ωB97X-D3(BJ) predicts that the exchange reaction InF3(g) + SiH(CH3)3(g) → InHF2(g) + SiF(CH3)3(g) has a distance between the In and F atoms of the reacting bond in the first reactant of 1.92 angstrom, a Mayer bond order (MBO) of the reactive In–F bond in the first reactant of 0.91, a Hirshfeld partial charge on the In atom of the first reactant of 0.99 e, a Si–H interatomic distance for the bond undergoing reaction in the second reactant of 1.49 angstrom, a Mayer bond order of the reacting Si-H bond in the second reactant of 0.94 and a silicon partial charge in reactant 2 (Hirshfeld scheme) of 0.36 e.